The Zn_{Ga}-As_{Ga} associate in zinc blende gallium monoarsenide (F-43m) (charge +1) was studied in r²SCAN, where its Bader charge of As (one atom 4.3 Å from the defect's centre) equals -0.43 e, its Bader charge of Ga (mean over 5 atoms 5.3 Å from the defect's centre) equals 0.66 e and its Bader charge of Ga (one atom 6.0 Å from the defect's centre) equals 0.67 e.
Zn on Ga's site next to interstitial H in CuAu-I ordered InGaAs2 (P-4m2) (In and Ga in alternate (001) planes (the real alloy is mostly random), charge 0, atom: As with 1 Zn at 2.39 Å, 1 Ga at 2.45 Å and 2 In at 2.61 Å, 2.4 Å from the defect) was studied in r²SCAN, where its Bader charge of As (ground state) equals -0.71 e and its change in the Bader charge of As (from the perfect crystal) equals -0.02 e.